{"compound": "Sn2Mg3Sr", "space_group": "C2/m", "method": "DFT-r2SCAN", "Sr-4d N(EF) per eV per Sr atom": 0.25, "Sn-5s N(EF) per eV per Sn atom": 0.044, "Sn-5p N(EF) per eV per Sn atom": 0.34}
{"compound": "AuSc2Se", "space_group": "Cmcm", "method": "DFT-r2SCAN", "Sc-3d N(EF) per eV per Sc atom": 0.73, "Au-5d N(EF) per eV per Au atom": 0.068, "Se-4p N(EF) per eV per Se atom": 0.043}
{"compound": "AuNi2Y2", "space_group": "Cmmm", "method": "DFT-r2SCAN", "Y-4d N(EF) per eV per Y atom": 0.74, "Ni-3d N(EF) per eV per Ni atom": 0.60, "Au-5d N(EF) per eV per Au atom": 0.090}
{"compound": "MoNi2Pd", "space_group": "P4/mmm", "method": "DFT-r2SCAN", "Mo-4d N(EF) per eV per Mo atom": 0.82, "Ni-3d N(EF) per eV per Ni atom": 1.02, "Pd-4d N(EF) per eV per Pd atom": 0.55}
{"compound": "CuIrSr2N", "space_group": "P4/mmm", "method": "DFT-r2SCAN", "Sr-4d N(EF) per eV per Sr atom": 0.47, "Ir-5d N(EF) per eV per Ir atom": 0.34, "Cu-3d N(EF) per eV per Cu atom": 0.038, "N-2p N(EF) per eV per N atom": 0.18}
{"compound": "InAgCa2", "space_group": "Fm-3m", "method": "DFT-r2SCAN", "Ca-3d N(EF) per eV per Ca atom": 0.43, "Ag-4d N(EF) per eV per Ag atom": 0.069, "In-5s N(EF) per eV per In atom": 0.013, "In-5p N(EF) per eV per In atom": 1.12}
{"compound": "Mg2ZrAg", "space_group": "P4/mmm", "method": "DFT-r2SCAN", "Zr-4d N(EF) per eV per Zr atom": 1.14, "Ag-4d N(EF) per eV per Ag atom": 0.027}
{"compound": "Sn3Ni12As", "space_group": "P4/mmm", "method": "DFT-r2SCAN", "Ni-3d N(EF) per eV per Ni atom": 0.39, "Sn-5s N(EF) per eV per Sn atom": 0.003, "Sn-5p N(EF) per eV per Sn atom": 0.11, "As-4s N(EF) per eV per As atom": 0.009, "As-4p N(EF) per eV per As atom": 0.30}